DFT results

1. ZrB2C [R-3m]: PBEsol stiffness matrix element C33 365.1 GPa, stiffness matrix element C44 60.76 GPa, νH 0.268, vL (polycrystal) 8.441 km/s, transverse elastic wave velocity in the polycrystal 4.755 km/s, ΘD (elastic) 734.7 K
2. Sr₂In₆Ge [P3̄m1]: PBEsol stiffness matrix element C33 62.38 GPa, stiffness matrix element C44 19.15 GPa, νH 0.316, vL (polycrystal) 3.242 km/s, transverse elastic wave velocity in the polycrystal 1.682 km/s, ΘD (elastic) 187.3 K
3. MgLi2SiS4 [I-42m]: r²SCAN stiffness matrix element C33 56.31 GPa, stiffness matrix element C44 25.70 GPa, νH 0.302, vL (polycrystal) 6.106 km/s, transverse elastic wave velocity in the polycrystal 3.253 km/s, ΘD (elastic) 398.0 K
4. Sn₂HgS₃ [I4/mmm]: rVV10 stiffness matrix element C33 80.36 GPa, stiffness matrix element C44 10.34 GPa, νH 0.356, vL (polycrystal) 3.640 km/s, transverse elastic wave velocity in the polycrystal 1.721 km/s, ΘD (elastic) 199.0 K
5. carbon diselenide [P4₂/mnm], at a pressure of 1.5 GPa: r2SCAN+D3(BJ) stiffness matrix element C33 21.06 GPa, stiffness matrix element C44 6.81 GPa, νH 0.381
6. Na₅InF₈ [R3̄m]: PBEsol stiffness matrix element C33 65.50 GPa, stiffness matrix element C44 12.86 GPa, νH 0.353, vL (polycrystal) 4.190 km/s, transverse elastic wave velocity in the polycrystal 1.998 km/s, ΘD (elastic) 271.3 K
7. neon [P6₃/mmc], at a pressure of 1.5 GPa: r2SCAN+D3(BJ) stiffness matrix element C33 24.89 GPa, stiffness matrix element C44 4.93 GPa, νH 0.315
8. HgCu₈ [I4/mmm]: r²SCAN stiffness matrix element C33 178.4 GPa, stiffness matrix element C44 70.66 GPa, νH 0.362, vL (polycrystal) 4.449 km/s, transverse elastic wave velocity in the polycrystal 2.069 km/s, ΘD (elastic) 299.0 K
9. ZrTa₂SiC₄ [P3m1]: r²SCAN stiffness matrix element C33 259.1 GPa, stiffness matrix element C44 48.14 GPa, νH 0.345, vL (polycrystal) 5.826 km/s, transverse elastic wave velocity in the polycrystal 2.837 km/s, ΘD (elastic) 397.1 K
10. TlNa2AgO2 [I4/mmm]: PBEsol stiffness matrix element C33 79.73 GPa, stiffness matrix element C44 11.67 GPa, νH 0.329, vL (polycrystal) 3.329 km/s, transverse elastic wave velocity in the polycrystal 1.681 km/s, ΘD (elastic) 219.7 K
11. V₈Re [I4/mmm]: r²SCAN stiffness matrix element C33 354.2 GPa, stiffness matrix element C44 39.67 GPa, νH 0.375, vL (polycrystal) 5.967 km/s, transverse elastic wave velocity in the polycrystal 2.672 km/s, ΘD (elastic) 378.1 K
12. AsSb₂Te₄ [R3̄m]: rVV10 stiffness matrix element C33 46.72 GPa, stiffness matrix element C44 11.85 GPa, νH 0.421
13. NbMoMgC [P-3m1]: PBEsol stiffness matrix element C33 215.5 GPa, stiffness matrix element C44 81.11 GPa, νH 0.228, vL (polycrystal) 6.375 km/s, transverse elastic wave velocity in the polycrystal 3.784 km/s, ΘD (elastic) 506.5 K
14. YSc2InC [P4/mmm]: HSE06 stiffness matrix element C33 219.9 GPa, stiffness matrix element C44 75.68 GPa, νH 0.166, vL (polycrystal) 6.473 km/s, transverse elastic wave velocity in the polycrystal 4.096 km/s, ΘD (elastic) 491.1 K
15. TiAl₈ [I4/mmm]: PBEsol stiffness matrix element C33 146.8 GPa, stiffness matrix element C44 26.78 GPa, νH 0.399, vL (polycrystal) 6.269 km/s, transverse elastic wave velocity in the polycrystal 2.565 km/s, ΘD (elastic) 342.7 K
16. ZrPt₂Se₃Te₃ [P3m1]: rVV10 stiffness matrix element C33 45.30 GPa, stiffness matrix element C44 22.44 GPa, νH 0.258
17. Na₂ThAs₂ [P3̄m1], constrained to the Na₂ThP₂ lattice: r²SCAN stiffness matrix element C33 90.86 GPa, stiffness matrix element C44 30.70 GPa, νH 0.288, vL (polycrystal) 4.339 km/s, transverse elastic wave velocity in the polycrystal 2.366 km/s, ΘD (elastic) 270.2 K
18. Sc₃Ni₂Ag [P4/mmm]: r²SCAN stiffness matrix element C33 153.1 GPa, stiffness matrix element C44 41.31 GPa, νH 0.328, vL (polycrystal) 5.199 km/s, transverse elastic wave velocity in the polycrystal 2.629 km/s, ΘD (elastic) 340.9 K
19. MoV₂N [P4/nmm]: PBEsol (remark: doubtful) stiffness matrix element C33 418.2 GPa
20. In₂GaBP₄ [I4̄2m]: r²SCAN stiffness matrix element C33 150.0 GPa, stiffness matrix element C44 64.92 GPa, νH 0.253, estimated Vickers hardness (empirical correlation) 7.854 GPa, vL (polycrystal) 5.947 km/s, transverse elastic wave velocity in the polycrystal 3.418 km/s
21. ScV₂Ga₄ [I4/mmm]: HSE06 stiffness matrix element C33 271.4 GPa, stiffness matrix element C44 79.12 GPa, νH 0.226, vL (polycrystal) 6.171 km/s, transverse elastic wave velocity in the polycrystal 3.671 km/s, ΘD (elastic) 487.5 K
22. V₂Ru [P3̄m1]: HSE06 stiffness matrix element C33 405.8 GPa, stiffness matrix element C44 164.5 GPa, νH 0.295, vL (polycrystal) 7.157 km/s, transverse elastic wave velocity in the polycrystal 3.859 km/s, ΘD (elastic) 545.8 K
23. GaAl₂C [P6₃/mmc]: r²SCAN stiffness matrix element C33 253.8 GPa, stiffness matrix element C44 21.57 GPa, νH 0.288
24. PbCd₄Se₅ [I4̄]: r²SCAN stiffness matrix element C33 57.15 GPa, stiffness matrix element C44 9.02 GPa, νH 0.420, vL (polycrystal) 3.200 km/s, transverse elastic wave velocity in the polycrystal 1.191 km/s, ΘD (elastic) 128.3 K